DFT (PBEsol) run on AuZn2 in I4/mmm, +2.25% uniaxial strain along [110], other dimensions held finished: lowest optical phonon at the zone centre (negative if imaginary) = 98.75 cm⁻¹
DFT (PBEsol) run on TiNbN2 in P-6m2 finished: lowest optical phonon at the zone centre (negative if imaginary) = 201.9 cm⁻¹
rVV10 run on ScGe2SbS5 in P3m1 finished: lowest optical phonon at the zone centre (negative if imaginary) = -42.10 cm⁻¹
PBE+U+D3(BJ)-ATM run on ordered Mg0.5Zn0.5O in R-3m finished: lowest optical phonon at the zone centre (negative if imaginary) = 164.7 cm⁻¹, mean electronic relative permittivity = 4.025
MACE-MPA-0 (machine-learned potential) run on CuPt-ordered GaP0.5As0.5, in the unit cell of Al2PAs finished: lowest optical phonon at the zone centre (negative if imaginary) = 74.25 cm⁻¹
PET-OMat-S (machine-learned potential) run on antiperovskite Y3InC, +2.4% (110) biaxial strain, out-of-plane dimension fixed finished: lowest optical phonon at the zone centre (negative if imaginary) = 82.55 cm⁻¹
DFT (PBE) run on RbYOTe in Pmm2, -1.5% equibiaxial strain in (001) finished: lowest optical phonon at the zone centre (negative if imaginary) = 46.81 cm⁻¹
r2SCAN meta-GGA run on MgCl2 (magnesium chloride) in Pnnm finished: lowest optical phonon at the zone centre (negative if imaginary) = 57.13 cm⁻¹
MACE-MPA-0 (machine-learned potential) run on KBiHf2Se6 in P4/mmm finished: lowest optical phonon at the zone centre (negative if imaginary) = -74.38 cm⁻¹
DFT (PBEsol) run on ThAu2 in P6/mmm, under 3 GPa pressure finished: lowest optical phonon at the zone centre (negative if imaginary) = 68.78 cm⁻¹
PBE+D3(BJ) run on Al4TeSe2S in P3m1, +2.25% shear deformation between [1-100] and [0001] finished: lowest optical phonon at the zone centre (negative if imaginary) = 21.96 cm⁻¹
r2SCAN+D3(BJ) run on CdCl2 (cadmium chloride) in R-3m, +4.5% shear deformation between [1-100] and [0001] finished: lowest optical phonon at the zone centre (negative if imaginary) = 133.3 cm⁻¹
PET-MAD-S 1.6+D3(BJ) (machine-learned potential) run on MoS2 (molybdenum disulfide), isolated sheet finished: lowest optical phonon at the zone centre (negative if imaginary) = 262.0 cm⁻¹
MACE-MPA-0 (machine-learned potential) run on SiGe in Pmma finished: lowest optical phonon at the zone centre (negative if imaginary) = 106.6 cm⁻¹
MEAM (force field) run on Mn3CoNi4 in Cmmm (remark: doubtful: it relaxed to a cell whose proportions differ from the given one's by over 8%) finished: lowest optical phonon at the zone centre (negative if imaginary) = 132.0 cm⁻¹
DFT (PBE) run on Li2TaNbO6 in R-3 finished: lowest optical phonon at the zone centre (negative if imaginary) = -109.5 cm⁻¹
PET-OMat-S (machine-learned potential) run on VNiSi in F-43m, on the lattice of TaNiSi finished: lowest optical phonon at the zone centre (negative if imaginary) = 229.0 cm⁻¹
PET-OMat-S (machine-learned potential) run on LaF3 (lanthanum fluoride) in Pnma, under uniaxial strain of +1% in the [100] direction finished: lowest optical phonon at the zone centre (negative if imaginary) = 73.33 cm⁻¹
PET-OMat-S (machine-learned potential) run on CdMnSb2 in P4/nmm finished: lowest optical phonon at the zone centre (negative if imaginary) = -28.14 cm⁻¹
MACE-MPA-0 (machine-learned potential) run on Fe2IrNi2 in R-3m (remark: not the ground state) finished: lowest optical phonon at the zone centre (negative if imaginary) = 50.91 cm⁻¹
PBE+D3+U run on ordered ZnSe0.5Te0.5 in P3m1 finished: lowest optical phonon at the zone centre (negative if imaginary) = 41.29 cm⁻¹
PET-MAD-S 1.6 (machine-learned potential) run on Ti2CSn MAX phase in P63/mmc finished: lowest optical phonon at the zone centre (negative if imaginary) = 60.25 cm⁻¹
PET-OMAD-S (machine-learned potential) run on WP in P-6m2 finished: lowest optical phonon at the zone centre (negative if imaginary) = 396.0 cm⁻¹
DFT (PBEsol) run on YAlO3 (yttrium orthoaluminate) in R32, under uniaxial strain of +2.4% in the [1-100] direction finished: lowest optical phonon at the zone centre (negative if imaginary) = 119.6 cm⁻¹
SevenNet-l3i5 (machine-learned potential) run on CsLaBi2O7 in P4/mmm finished: lowest optical phonon at the zone centre (negative if imaginary) = 33.12 cm⁻¹
DFT (PBEsol) run on rock-salt SnSe in Fm-3m, +0.8% biaxial strain in the (001) plane finished: lowest optical phonon at the zone centre (negative if imaginary) = 17.94 cm⁻¹
PET-OMat-S (machine-learned potential) run on HfAuAl in F-43m finished: lowest optical phonon at the zone centre (negative if imaginary) = 153.3 cm⁻¹
SevenNet-l3i5 (machine-learned potential) run on IrCu in C2/m finished: lowest optical phonon at the zone centre (negative if imaginary) = -26.02 cm⁻¹
DFT (PBEsol) run on Ge2SnTiO6 in P4mm finished: lowest optical phonon at the zone centre (negative if imaginary) = -169.3 cm⁻¹, mean electronic relative permittivity = 6.238
SevenNet-0 (machine-learned potential) run on ordered Hf0.5Ti0.5N in P-3m1 finished: lowest optical phonon at the zone centre (negative if imaginary) = 88.93 cm⁻¹
CHGNet 0.3.0 (machine-learned potential) run on Mn2AlO4 in Imma finished: lowest optical phonon at the zone centre (negative if imaginary) = -213.4 cm⁻¹
DFT (PBE) run on ZnAl2S2Se2 in Cmm2 finished: lowest optical phonon at the zone centre (negative if imaginary) = 103.9 cm⁻¹